Relaxed structures from a DFT study of Cu on Ga's site at the Ga core of the 30° Shockley partial in GaSb (F-43m)

They can include metastable forms and reference structures, such as a clean host or a free molecule. Learned potentials proposed many of the starting structures, and made any amorphous part.

The host after the guest has left (288 Ga and 288 Sb atoms), relaxed in r2SCAN:
576
Lattice="23.1983 -21.2788 1.0439 21.9976 21.2788 -0.9209 0 0 17.3492" pbc="T T T"
Sb 13.515 10.181 -0.379
Ga 31.076 11.06 -0.302
Sb 18.605 6.637 -0.188
Sb 26.131 6.621 -0.15
Ga 21.115 7.512 -0.152
Ga 28.626 7.504 -0.21
Sb 21.086 10.167 -0.17
Sb 28.591 10.155 -0.219
Ga 23.592 11.047 -0.164
Ga 16.042 11.054 -0.243
Sb 16.068 13.718 -0.219
Ga 26.092 14.588 -0.161
Sb 23.709 3.084 -0.061
Ga 18.672 3.984 -0.115
Ga 26.203 3.968 -0.086
Sb 23.592 13.703 -0.131
Ga 18.591 14.595 -0.141
Sb 26.12 17.243 -0.084
Sb 18.655 17.254 -0.054
Ga 21.178 18.153 -0.027
Sb 21.343 -0.449 0.089
Ga 16.459 0.45 0.069
Ga 23.834 0.431 0.076
Ga 31.415 0.418 0.079
Sb 19.004 -3.985 0.234
Ga 21.498 -3.1 0.205
Sb 14.017 -0.482 0.156
Ga 14.036 -3.145 0.309
Ga 29.058 -3.088 0.284
Sb 31.697 -7.495 0.443
Ga 11.608 -6.828 0.504
Ga 34.213 -6.548 0.548
Sb 11.627 -4.215 0.512
Sb 34.245 -3.863 0.461
Ga 34.696 0.655 0.488
Sb 9.078 -7.585 0.647
Ga 6.607 -3.129 0.775
Ga 36.821 -3.052 0.885
Sb 6.65 -0.452 0.935
Ga 4.214 0.482 1.045
Sb 44.594 -0.458 1.187
Ga 42.116 0.444 1.25
Sb 37.047 -0.422 1.283
Sb 4.566 3.123 1.304
Ga 7.122 3.99 1.377
Sb 7.179 6.651 1.482
Ga 37.304 4.061 1.56
Sb 37.358 6.696 1.634
Ga 9.715 7.502 1.698
Sb 12.36 3.045 1.837
Sb 34.882 3.089 1.772
Ga 32.363 7.561 1.815
Sb 32.343 10.2 1.842
Ga 12.255 11.098 1.762
Sb 14.811 6.636 1.871
Sb 29.888 6.634 1.949
Sb 17.311 10.176 1.939
Sb 10.366 -0.674 2.007
Ga 14.866 3.977 1.957
Ga 29.952 3.977 1.99
Sb 22.374 6.624 2.026
Ga 17.329 7.517 1.964
Ga 24.875 7.504 2.016
Sb 24.842 10.157 2.001
Ga 27.34 11.036 1.958
Ga 19.827 11.052 1.995
Sb 19.841 13.71 2.03
Sb 27.331 13.687 1.988
Ga 22.351 14.595 2.049
Sb 19.942 3.091 2.079
Sb 27.467 3.085 2.086
Ga 22.444 3.971 2.092
Sb 22.403 17.252 2.133
Ga 24.909 18.151 2.112
Sb 25.129 -0.456 2.244
Ga 27.618 0.431 2.211
Ga 22.767 -17.266 2.345
Sb 17.608 -0.45 2.298
Sb 32.814 -0.35 2.263
Ga 12.734 0.438 2.268
Ga 20.095 0.443 2.255
Sb 20.264 -18.167 2.372
Sb 22.833 -14.61 2.428
Ga 25.344 -13.723 2.442
Ga 22.83 -6.64 2.447
Sb 22.771 -3.987 2.381
Ga 17.753 -3.103 2.402
Ga 25.275 -3.108 2.389
Ga 17.85 -13.705 2.481
Sb 17.855 -11.056 2.517
Sb 25.37 -11.064 2.476
Ga 20.352 -10.174 2.473
Ga 27.885 -10.182 2.526
Sb 20.329 -7.522 2.46
Sb 27.882 -7.522 2.502
Ga 15.313 -6.662 2.539
Sb 15.272 -4.008 2.487
Sb 30.369 -3.963 2.484
Ga 32.867 -2.99 2.538
Ga 30.398 -6.624 2.582
Ga 10.336 -3.263 2.618
Sb 32.94 -11.097 2.693
Ga 12.849 -10.221 2.661
Sb 12.834 -7.579 2.696
Sb 35.473 -7.501 2.75
Ga 7.825 -6.713 2.83
Sb 7.841 -4.071 2.888
Ga 38.006 -6.654 2.984
Ga 8.11 0.453 2.995
Sb 38.06 -3.992 3.059
Ga 40.602 -3.12 3.165
Sb 3.055 -0.46 3.219
Ga 0.584 0.455 3.283
Sb 40.833 -0.459 3.394
Ga 38.361 0.475 3.424
Sb 8.432 3.069 3.532
Sb 38.527 3.135 3.699
Ga 36.113 7.545 3.828
Ga 10.999 3.885 3.929
Ga 33.632 4.06 3.904
Sb 10.994 6.576 3.9
Sb 33.611 6.7 3.966
Ga 13.514 7.501 4.013
Sb 13.516 10.18 3.959
Ga 31.091 11.059 4.027
Sb 18.598 6.63 4.15
Ga 28.632 7.513 4.12
Sb 28.598 10.165 4.116
Ga 16.039 11.06 4.095
Sb 16.059 13.727 4.122
Sb 16.151 3.091 4.17
Sb 31.187 3.107 4.178
Ga 18.666 3.974 4.226
Ga 26.204 3.971 4.243
Sb 26.138 6.625 4.183
Ga 21.11 7.508 4.185
Sb 21.087 10.165 4.166
Ga 23.594 11.048 4.172
Sb 23.604 13.706 4.204
Ga 18.583 14.598 4.198
Ga 26.108 14.593 4.175
Sb 26.158 17.253 4.249
Ga 31.342 0.449 4.301
Sb 23.713 3.085 4.271
Sb 18.64 17.258 4.286
Ga 21.16 18.151 4.314
Sb 21.386 -0.453 4.412
Sb 28.859 -0.454 4.415
Ga 16.292 0.446 4.436
Ga 23.869 0.434 4.395
Sb 24 -18.161 4.507
Ga 26.521 -17.26 4.526
Ga 21.507 -3.105 4.539
Sb 13.791 -0.476 4.549
Ga 19.028 -17.265 4.56
Sb 19.081 -14.608 4.636
Sb 26.594 -14.605 4.615
Ga 21.582 -13.721 4.605
Sb 21.599 -11.064 4.639
Ga 24.106 -10.181 4.641
Sb 24.09 -7.525 4.625
Ga 19.073 -6.647 4.63
Sb 19.016 -3.994 4.569
Sb 26.551 -3.991 4.582
Ga 14.01 -3.126 4.65
Ga 29.062 -3.103 4.618
Ga 29.118 -13.725 4.684
Sb 29.153 -11.062 4.709
Ga 16.602 -10.188 4.698
Sb 16.58 -7.538 4.692
Ga 26.602 -6.647 4.655
Sb 14.116 -11.098 4.792
Ga 31.678 -10.181 4.834
Sb 31.69 -7.505 4.779
Ga 11.547 -6.652 4.85
Sb 34.216 -3.898 4.775
Ga 34.212 -6.581 4.885
Sb 11.523 -3.982 4.864
Sb 9.071 -7.573 4.982
Ga 6.669 -3.143 5.105
Ga 36.772 -3.12 5.228
Sb 6.918 -0.477 5.212
Ga 4.418 0.453 5.337
Sb 44.506 -0.46 5.542
Sb 37.102 -0.465 5.59
Ga 42.028 0.451 5.606
Sb 4.596 3.111 5.631
Ga 7.138 3.981 5.696
Sb 7.19 6.646 5.808
Ga 37.369 4.068 5.917
Ga 34.834 0.701 6.022
Sb 37.358 6.705 5.988
Ga 9.722 7.5 6.029
Sb 34.857 3.286 6.124
Ga 12.255 11.095 6.101
Sb 12.322 3.027 6.194
Sb 14.799 6.62 6.214
Ga 32.363 7.55 6.158
Sb 32.344 10.193 6.177
Ga 14.848 3.953 6.302
Ga 29.927 3.991 6.336
Sb 29.88 6.642 6.288
Ga 17.32 7.507 6.301
Ga 24.877 7.502 6.35
Sb 17.308 10.168 6.273
Sb 24.841 10.154 6.337
Ga 19.826 11.047 6.329
Ga 27.34 11.03 6.296
Sb 27.327 13.68 6.331
Sb 19.948 3.09 6.413
Sb 27.451 3.085 6.423
Ga 22.449 3.97 6.427
Sb 22.376 6.623 6.36
Sb 19.844 13.706 6.359
Ga 22.355 14.594 6.379
Ga 24.919 18.156 6.435
Sb 22.412 17.252 6.457
Sb 17.64 -0.456 6.568
Sb 25.102 -0.459 6.59
Sb 32.579 -0.459 6.557
Ga 20.119 0.441 6.552
Ga 27.585 0.432 6.56
Sb 20.246 -18.165 6.715
Ga 22.756 -17.264 6.685
Sb 22.766 -3.99 6.723
Ga 17.755 -3.108 6.726
Ga 25.268 -3.11 6.728
Sb 22.824 -14.608 6.767
Ga 17.855 -13.705 6.823
Ga 25.335 -13.718 6.782
Sb 25.366 -11.061 6.814
Ga 20.35 -10.176 6.815
Sb 20.325 -7.524 6.804
Sb 27.879 -7.524 6.841
Ga 22.826 -6.643 6.788
Sb 15.275 -4.014 6.806
Sb 30.361 -3.976 6.832
Ga 12.571 0.422 6.769
Sb 17.852 -11.057 6.861
Ga 27.883 -10.183 6.866
Ga 15.319 -6.667 6.862
Ga 30.398 -6.639 6.924
Ga 32.896 -3.101 6.908
Sb 32.941 -11.099 7.03
Ga 12.849 -10.229 6.959
Sb 12.838 -7.588 6.959
Sb 35.469 -7.505 7.096
Ga 10.308 -3.26 7.142
Ga 7.819 -6.725 7.175
Ga 37.998 -6.648 7.329
Sb 7.819 -4.086 7.262
Sb 38.037 -3.98 7.424
Ga 40.584 -3.117 7.504
Sb 3.103 -0.452 7.476
Ga 7.945 0.48 7.498
Ga 0.625 0.456 7.553
Sb 10.294 -0.668 7.755
Sb 40.742 -0.45 7.757
Ga 38.248 0.485 7.89
Sb 8.396 3.092 7.888
Sb 38.511 3.14 8.083
Sb 10.985 6.583 8.242
Ga 36.106 7.568 8.184
Ga 10.979 3.897 8.278
Sb 33.609 6.702 8.32
Sb 13.516 10.18 8.297
Ga 33.602 4.059 8.361
Ga 13.51 7.502 8.352
Ga 16.042 11.055 8.428
Ga 31.079 11.053 8.357
Sb 16.171 3.087 8.505
Sb 31.156 3.119 8.519
Sb 18.606 6.635 8.484
Sb 26.13 6.621 8.522
Ga 21.116 7.51 8.521
Ga 28.624 7.505 8.468
Sb 21.087 10.165 8.502
Sb 28.592 10.155 8.455
Ga 23.593 11.045 8.509
Sb 16.067 13.721 8.452
Sb 23.594 13.701 8.541
Ga 18.592 14.596 8.527
Ga 26.094 14.586 8.512
Sb 23.708 3.082 8.612
Ga 18.674 3.982 8.559
Ga 26.201 3.968 8.59
Sb 26.123 17.242 8.587
Sb 18.655 17.255 8.609
Ga 21.178 18.155 8.64
Sb 28.848 -0.458 8.742
Ga 16.461 0.449 8.743
Ga 23.832 0.43 8.741
Ga 31.314 0.476 8.701
Sb 24.01 -18.162 8.832
Ga 26.531 -17.263 8.849
Sb 14.019 -0.483 8.831
Sb 21.34 -0.452 8.758
Ga 19.022 -17.268 8.907
Sb 26.598 -14.607 8.942
Ga 21.578 -13.724 8.946
Sb 19.002 -3.988 8.908
Sb 26.545 -3.993 8.919
Ga 21.496 -3.103 8.878
Sb 19.075 -14.611 8.981
Ga 29.125 -13.737 9.015
Sb 21.599 -11.068 8.978
Sb 29.155 -11.07 9.045
Ga 16.592 -10.184 9.039
Ga 24.105 -10.183 8.981
Sb 16.565 -7.533 9.033
Sb 24.091 -7.527 8.963
Ga 19.06 -6.643 8.97
Ga 26.601 -6.649 8.994
Ga 14.036 -3.146 8.983
Ga 29.056 -3.108 8.967
Sb 14.093 -11.062 9.133
Sb 31.687 -7.509 9.124
Ga 31.679 -10.186 9.173
Ga 11.609 -6.831 9.177
Ga 34.209 -6.582 9.232
Sb 11.627 -4.217 9.186
Sb 34.23 -3.898 9.157
Sb 9.08 -7.59 9.314
Ga 6.609 -3.129 9.446
Ga 36.78 -3.038 9.598
Sb 6.656 -0.452 9.604
Ga 4.222 0.483 9.71
Sb 44.579 -0.456 9.838
Ga 42.096 0.448 9.896
Sb 36.921 -0.387 10.045
Sb 4.569 3.123 9.977
Ga 7.124 3.99 10.051
Sb 7.18 6.651 10.158
Ga 37.31 4.058 10.295
Sb 37.352 6.696 10.332
Ga 9.716 7.5 10.374
Ga 12.256 11.094 10.441
Sb 12.361 3.045 10.512
Sb 34.826 3.228 10.522
Sb 14.812 6.635 10.546
Ga 32.349 7.578 10.496
Sb 32.336 10.214 10.511
Ga 14.867 3.976 10.632
Sb 29.881 6.636 10.631
Ga 17.331 7.515 10.636
Sb 17.313 10.173 10.609
Ga 27.341 11.036 10.633
Sb 10.367 -0.675 10.682
Ga 29.941 3.98 10.722
Sb 22.374 6.624 10.7
Ga 24.876 7.503 10.692
Sb 24.842 10.156 10.675
Ga 19.829 11.05 10.666
Sb 19.843 13.708 10.697
Sb 27.331 13.687 10.662
Ga 22.353 14.594 10.719
Sb 19.944 3.091 10.753
Sb 27.457 3.087 10.767
Ga 22.446 3.97 10.769
Sb 22.405 17.251 10.799
Ga 24.911 18.151 10.782
Sb 25.107 -0.458 10.915
Sb 32.511 -0.43 10.893
Ga 12.735 0.437 10.943
Ga 20.099 0.442 10.928
Ga 27.59 0.435 10.897
Sb 20.261 -18.168 11.049
Ga 22.766 -17.267 11.017
Sb 17.611 -0.449 10.972
Sb 22.83 -14.611 11.102
Ga 25.342 -13.726 11.117
Ga 20.349 -10.177 11.15
Sb 20.326 -7.524 11.135
Ga 22.826 -6.643 11.123
Sb 22.766 -3.989 11.056
Ga 17.754 -3.103 11.077
Ga 25.268 -3.109 11.068
Ga 17.847 -13.708 11.167
Sb 17.851 -11.058 11.196
Sb 25.366 -11.068 11.152
Ga 27.881 -10.188 11.202
Sb 27.874 -7.529 11.18
Ga 15.313 -6.661 11.214
Sb 15.272 -4.007 11.161
Sb 30.347 -3.981 11.178
Ga 32.855 -3.054 11.242
Ga 12.848 -10.221 11.339
Ga 30.389 -6.641 11.266
Ga 10.336 -3.264 11.291
Sb 32.941 -11.098 11.371
Sb 12.834 -7.579 11.371
Sb 35.477 -7.506 11.434
Ga 34.818 0.713 11.358
Ga 7.824 -6.714 11.498
Sb 7.841 -4.071 11.56
Ga 38.01 -6.655 11.656
Sb 38.067 -3.993 11.739
Ga 8.11 0.452 11.67
Ga 40.616 -3.128 11.834
Sb 3.061 -0.46 11.878
Ga 0.593 0.457 11.932
Sb 40.883 -0.472 12.055
Ga 38.412 0.395 12.149
Sb 8.432 3.068 12.207
Sb 38.535 3.084 12.4
Ga 36.109 7.556 12.526
Ga 10.999 3.884 12.604
Sb 10.995 6.574 12.576
Sb 13.517 10.178 12.637
Ga 33.628 4.166 12.698
Sb 33.587 6.776 12.663
Ga 13.515 7.5 12.689
Ga 31.084 11.072 12.699
Sb 16.152 3.091 12.845
Sb 18.599 6.631 12.824
Ga 28.631 7.514 12.807
Sb 21.086 10.166 12.84
Sb 28.596 10.166 12.793
Ga 23.594 11.049 12.847
Ga 16.043 11.053 12.765
Sb 16.067 13.716 12.789
Ga 26.107 14.595 12.849
Sb 31.211 3.083 12.866
Ga 18.667 3.974 12.901
Ga 26.206 3.97 12.933
Sb 26.137 6.625 12.86
Ga 21.111 7.509 12.86
Sb 23.603 13.707 12.878
Ga 18.59 14.589 12.869
Sb 26.155 17.255 12.923
Sb 23.714 3.086 12.95
Sb 18.652 17.245 12.954
Ga 21.168 18.149 12.983
Sb 21.386 -0.451 13.089
Sb 28.803 -0.451 13.105
Ga 16.295 0.446 13.11
Ga 23.867 0.436 13.078
Ga 31.284 0.4 13.093
Sb 24.003 -18.16 13.176
Ga 19.018 -17.271 13.237
Ga 26.523 -17.259 13.197
Sb 19.016 -3.992 13.244
Ga 21.507 -3.104 13.215
Sb 13.793 -0.475 13.224
Sb 19.081 -14.614 13.315
Sb 26.596 -14.603 13.289
Ga 21.581 -13.724 13.28
Sb 21.598 -11.067 13.315
Ga 24.104 -10.183 13.317
Sb 24.087 -7.527 13.301
Ga 19.074 -6.645 13.306
Ga 26.597 -6.649 13.333
Sb 26.542 -3.995 13.259
Ga 14.01 -3.124 13.324
Ga 29.047 -3.095 13.311
Ga 29.12 -13.723 13.359
Sb 29.156 -11.059 13.385
Ga 16.603 -10.182 13.377
Sb 16.581 -7.533 13.368
Sb 14.118 -11.088 13.472
Ga 31.681 -10.175 13.511
Sb 31.697 -7.497 13.46
Ga 11.546 -6.648 13.524
Sb 11.523 -3.979 13.538
Sb 34.244 -3.872 13.473
Ga 34.217 -6.558 13.56
Sb 9.068 -7.564 13.654
Ga 6.668 -3.145 13.779
Ga 36.82 -3.072 13.909
Sb 6.912 -0.478 13.886
Ga 34.896 0.708 13.886
Ga 4.411 0.453 14.009
Sb 44.549 -0.463 14.198
Sb 37.198 -0.457 14.347
Ga 42.088 0.453 14.255
Sb 4.594 3.111 14.305
Ga 7.136 3.981 14.37
Sb 7.19 6.646 14.482
Ga 37.343 4.047 14.595
Sb 37.364 6.689 14.667
Ga 9.722 7.501 14.704
Sb 34.867 3.211 14.799
Ga 32.338 7.6 14.848
Ga 12.255 11.103 14.774
Sb 12.322 3.026 14.869
Sb 14.799 6.619 14.889
Sb 17.308 10.168 14.948
Sb 32.333 10.229 14.857
Ga 14.848 3.952 14.977
Ga 29.958 3.969 15.025
Sb 22.376 6.625 15.036
Sb 29.881 6.63 14.967
Ga 17.321 7.507 14.976
Ga 24.877 7.503 15.028
Sb 24.84 10.156 15.013
Ga 19.826 11.047 15.006
Ga 27.338 11.033 14.972
Sb 19.844 13.705 15.037
Sb 27.324 13.683 15.007
Sb 19.948 3.092 15.089
Sb 27.465 3.088 15.107
Ga 22.448 3.972 15.105
Ga 22.354 14.595 15.055
Sb 22.41 17.253 15.135
Ga 24.917 18.157 15.111
Sb 17.642 -0.453 15.245
Sb 32.772 -0.343 15.214
Ga 20.121 0.443 15.23
Sb 25.096 -0.458 15.276
Ga 27.574 0.435 15.263
Sb 20.257 -18.163 15.385
Ga 22.761 -17.261 15.356
Sb 22.831 -14.606 15.441
Sb 22.764 -3.989 15.399
Ga 17.756 -3.106 15.401
Ga 25.265 -3.109 15.407
Ga 12.569 0.422 15.443
Ga 17.852 -13.705 15.499
Ga 25.34 -13.713 15.456
Sb 17.854 -11.056 15.536
Sb 25.371 -11.056 15.489
Ga 20.351 -10.175 15.49
Ga 27.888 -10.172 15.541
Sb 20.325 -7.523 15.479
Sb 27.89 -7.511 15.515
Ga 15.32 -6.662 15.538
Ga 22.826 -6.642 15.464
Sb 15.276 -4.009 15.481
Sb 30.386 -3.939 15.506
Ga 12.847 -10.218 15.635
Sb 12.838 -7.579 15.634
Ga 30.408 -6.606 15.597
Ga 32.907 -2.993 15.568
Sb 32.943 -11.097 15.705
Sb 35.473 -7.496 15.769
Ga 10.306 -3.259 15.817
Ga 7.818 -6.725 15.852
Sb 7.817 -4.085 15.938
Ga 38.011 -6.664 15.996
Sb 38.067 -4.008 16.08
Ga 40.609 -3.13 16.175
Sb 3.102 -0.451 16.156
Ga 0.625 0.457 16.236
Ga 7.938 0.479 16.174
Sb 10.29 -0.667 16.429
Sb 40.88 -0.473 16.412
Ga 38.424 0.421 16.562
Sb 8.393 3.091 16.563
Sb 38.537 3.102 16.735
Ga 36.105 7.582 16.845
Sb 10.984 6.583 16.916
Ga 10.976 3.897 16.952
Ga 33.664 4.089 17.039
Sb 33.61 6.724 16.97
Ga 13.508 7.504 17.026
Sb 16.17 3.087 17.181
Sb 31.22 3.087 17.189
Sb 28.894 -0.442 17.413
Sb 24.009 -18.16 17.508
Ga 26.53 -17.262 17.524
Ga 19.022 -17.268 17.577
Sb 26.6 -14.605 17.617
Ga 21.583 -13.722 17.619
Sb 24.095 -7.525 17.637
Ga 19.063 -6.639 17.645
Sb 26.553 -3.989 17.591
Sb 19.085 -14.612 17.651
Ga 29.126 -13.732 17.689
Sb 21.603 -11.066 17.652
Sb 29.159 -11.064 17.719
Ga 16.596 -10.177 17.712
Ga 24.108 -10.18 17.655
Sb 16.568 -7.527 17.707
Ga 26.605 -6.644 17.667
Sb 14.099 -11.052 17.804
Ga 31.682 -10.174 17.844
